Calculated properties

According to DFT (r2SCAN), ZnRu₂O₅ in Cc has an enthalpy of formation of -1.21 eV/atom. At the r2SCANh level, NaGaH₄ (sodium gallium hydride) in I4₁/amd shows a net magnetic moment μ of 0.00 Bohr magnetons per atom. According to DFT (r2SCAN), SrAl₂Si₂O₈ (strontium aluminosilicate) in P4̄ has an enthalpy of formation of -3.19 eV/atom. According to r2SCAN+U, MoSbO₄ in Pna2₁ has a bulk elastic modulus of 76 GPa. At the DFT (r2SCAN) level, Sn₅Si in P6₃/mcm shows a mean atomic volume of 32.3 Å³/atom. According to r2SCAN+U, MnVO4 in Cm has an enthalpy of formation of -2.17 eV/atom. According to hybrid DFT (HSE06), Ag4CdFe2SnO8 in C2/m has a calculated band gap of 1.83 eV. At the DFT (r2SCAN) level, Ba₃Ru₂P₄ in Fdd2 shows an enthalpy of formation of -0.86 eV/atom. According to DFT (r2SCAN), Sc₂Fe₃Si₃ in Cmcm has a net magnetic moment μ of 0.00 Bohr magnetons per atom. At the PET-MAD, harmonic, on a structure that the potential relaxed and DFT didn't level, YMo₂N₅ in Pmmn shows a lowest zone-center optical phonon frequency (MLIP, imaginary shown as negative) of 73 cm-1, a ML-potential frequency of the top Gamma-point phonon excluding the LO shift of 975 cm-1, a minimum phonon frequency over cell-doubling q-points with a machine-learned interatomic potential (negative values denote imaginary frequencies) of 41 cm-1, a wavenumber of the largest imaginary mode from a machine-learned force field (written as negative, 0 if absent) of 0 cm-1, a highest phonon wavenumber calculated with a machine-learning force field of 1015 cm-1 and a mean phonon frequency ⟨ω⟩ (MLIP) of 399 cm-1. At the DFT (r2SCAN) level, Sr₂SnWO₆ in P6̄2c shows a net magnetic moment μ of 0.00 Bohr magnetons per atom. According to DFT (r2SCAN), a (112)-oriented Li₆Nb₄Mn₅H₃₀ surface in I4 (remark: perhaps lowered by a distortion) has a surface energy per unit area of 0.88 J/m^2. At the DFT (r2SCAN) level, CuAlSnGeAs₄ in I4̄ shows a density ρ of 5.14 g/cm³ and an energy relative to competing phases of 15 meV atom⁻¹. According to r2SCAN+rVV10, a (210)-oriented Ba₅Bi₂O₂ surface in P4/mmm has a surface energy per unit area of 0.61 J/m^2. According to DFT-PBEsol, a (101̄4)-oriented La₂Rh₃Ge surface in R3̄m has a surface energy per unit area of 1.46 J/m^2. According to r2SCAN+U, Sr₂YMn₂FeO₉ in P3 has a maximum magnetic moment on an individual atom of 3.85 μB, a μ_0M_s of 0.00 T and a magnetic energy difference ΔE = E_other − EFM (lowest-energy other order) of -8 meV per magnetic atom.